Q: What does GGA-PBE give for lead manganite (PbMnO₃) (P6₃/mmc, No. 194)?
A: The D_calc is 7.833 g/cm³, the average nearest-neighbor distance ⟨d_NN⟩ is 2.088 angstrom, the cell parameter a is 5.553 angstrom, the lattice parameter c is 4.923 angstrom and the avg. NN distance at the Pb site (12 neighbors) is 2.897 angstrom.

Q: What does HSE give for Al1 Ga1 N2 (P3m1, No. 156) (P3m1-ordered, unlike-pair fraction 33%)?
A: The calculated band-gap energy is 3.91 eV.